Calculations on C on Si's site with added F near the interface of nitrided SiO2 on the polar faces of 4H-SiC (5.8 Å into 4H-SiC from interface 1, Si face (0001) of 4H-SiC against nitrided SiO₂) with HSE06 (remark: one site in one model; not checked against measurements) yield a binding energy (positive if bound) relative to a free F atom (charge +1 before and after) of 1.50 eV, a binding energy (positive if bound) relative to a free F atom (charge 0 before and after) of -0.64 eV, a binding energy (positive if bound) relative to a free F atom (charge -1 before and after) of 1.20 eV, a binding energy (positive if bound) relative to a free F atom (Fermi level at the VBM of 4H-SiC) of 1.40 eV, a binding energy (positive if bound) relative to a free F atom (Fermi level at mid-gap of 4H-SiC) of -0.17 eV and a binding energy (positive if bound) relative to a free F atom (Fermi level at the CBM of 4H-SiC) of 0.85 eV. With r2SCAN, we obtain for an N vacancy plus F close to the interface between Si₃N₄ and a polar face of Al₀.₂₅Ga₀.₇₅N (1.4 Å inside Al₀.₂₅Ga₀.₇₅N from interface 1, where its (0001) metal face meets Si₃N₄) (remark: one site in one model; not checked against measurements) a binding energy (positive if bound) relative to a free F atom (charge +2 before and after) of 6.42 eV, a binding energy (positive if bound) relative to a free F atom (charge +1 before and after) of 3.92 eV, a binding energy (positive if bound) relative to a free F atom (charge 0 before and after) of 4.62 eV, a binding energy (positive if bound) relative to a free F atom (Fermi level at the VBM of Al0.25Ga0.75N) of 6.29 eV, a binding energy (positive if bound) relative to a free F atom (Fermi level at mid-gap of Al0.25Ga0.75N) of 5.01 eV and a binding energy (positive if bound) relative to a free F atom (Fermi level at the CBM of Al0.25Ga0.75N) of 4.62 eV.